1. Co replacing Ni at the (111) twin boundary in NiSi with the MnP structure, one solute atom per 1.14 nm²: PBEsol (remark: not checked against measurements) minimum segregation energy over all sites, relative to a substitutional site in bulk NiSi (negative if bound) 0.05 eV